Computed values

At the r²SCAN+rVV10 on r²SCAN geometries level, one impact of a neutral 25 eV Ar atom on clean Si(100) (p(2×2), buckled dimers) (incident at 30° from the normal, on a line that passes 0.69 Å from Si at the top and 1.27 Å from Si 1.4 Å below the top, slab at 0 K, at the moment of the greatest force on the projectile) (remark: not checked against measurements; one trajectory, not a mean) shows a system potential energy measured from that of the unperturbed target and the free projectile of 9.27 eV.